Calculated properties

Au5In3 (Cmcm), Pb substituting for In (7-fold site), 1 in 12 by DFT (PBEsol) => substitution energy 0.36 eV
cubic Cu3SbSe4 (P-43m), iodine substituting for selenium, 1 out of 16 by DFT (PBEsol) => substitution energy 0.16 eV
trigonal Ba3SrTa2O9 (P-3m1), yttrium substituting for tantalum, 1 out of 4 by optPBE-vdW (remark: doubtful: it includes the strain energy of another functional's geometry) => substitution energy 4.35 eV
A15 Nb3Si (Pm-3n), Cd substituting for Nb, 1 in 24 by r2SCAN meta-GGA => substitution energy 1.08 eV
trigonal Y9In3O2 (P-3m1), cadmium substituting for indium (site 1 of 2), 1 out of 6 by r2SCAN+SOC (remark: doubtful: it includes the strain energy of another functional's geometry) => substitution energy 0.67 eV
3R-AgInO2, yttrium substituting for silver, 1 out of 16 by r2SCAN+D3(BJ) (remark: doubtful: it includes the strain energy of another functional's geometry) => substitution energy -3.60 eV
tetragonal SnSi9 (I-4), aluminum substituting for tin, 1 out of 4 by MACE-MPA-0 (machine-learned potential) => substitution energy 0.02 eV
monoclinic KTlTe5 (Cm), lead substituting for thallium, 1 out of 4 by BEEF-vdW => substitution energy 0.19 eV
Pd2In (Pnma), Au substituting for Pd (site 1 of 2), 1 in 16 by DFT (PBEsol) => substitution energy 0.32 eV
monoclinic Ni3Al8 (C2/m), gold substituting for nickel (next to 12 Al), 1 out of 9 by r2SCAN meta-GGA => substitution energy 0.78 eV
tetragonal ZrNi2Si2 (I4/mmm), chromium substituting for zirconium, 1 out of 5 by DFT (PBEsol) => substitution energy 3.49 eV
orthorhombic CaSnO3, sodium substituting for calcium, 1 out of 8 by r2SCAN meta-GGA => substitution energy 5.44 eV
orthorhombic MgCu2SiSe4 (Pmn21), indium substituting for silicon, 1 out of 4 by r2SCAN meta-GGA => substitution energy 0.01 eV
Al2Ge2O7 (P21/m), Sb substituting for Ge (site 1 of 2), 1 in 8 by DFT (PBEsol) => substitution energy 2.56 eV
Ca5Sn2Sb (Fmmm), Pb substituting for Sn, 1 in 8 by rev-vdW-DF2 (remark: doubtful: it includes the strain energy of another functional's geometry) => substitution energy 0.45 eV
rhombohedral La6Ir2CoAu (R3), silver substituting for iridium (next to 1 Au and 6 La), 1 out of 6 by SevenNet-l3i5 (machine-learned potential) => substitution energy 1.39 eV
orthorhombic Ti3TaMo8 (Immm), chromium substituting for molybdenum (next to 9 Mo, 2 Ta and 3 Ti), 1 out of 24 by BEEF-vdW (remark: doubtful: it includes the strain energy of another functional's geometry) => substitution energy 0.44 eV
wolframite-type MgMoO4 (P2/c), Au substituting for Mg, 1 in 4 by r2SCAN meta-GGA => substitution energy 7.97 eV
CdI2-type NiO2, cobalt substituting for nickel, 1 out of 9 by r2SCAN+rVV10 => substitution energy -0.40 eV
tetragonal HfZr2CN2 (I4/mmm), silicon substituting for carbon, 1 out of 5 by HSE06 hybrid DFT => substitution energy 3.93 eV
triclinic In6Al2N5P3 (P1), cobalt substituting for aluminum (next to 1 N), 1 out of 4 by DFT-LDA (remark: doubtful: it includes the strain energy of another functional's geometry) => substitution energy 2.03 eV
monoclinic Ge3Sn2SiN8 (Pm), aluminum substituting for tin (site 1 of 2), 1 out of 4 by r2SCAN meta-GGA => substitution energy -2.78 eV
D022 TiAl3, molybdenum substituting for aluminum (site 2 of 2), 1 out of 27 by DFT (PBEsol) => substitution energy 1.35 eV
trigonal NbS (P3m1), bismuth substituting for niobium, 1 out of 18 by HSE06 hybrid DFT => substitution energy 4.84 eV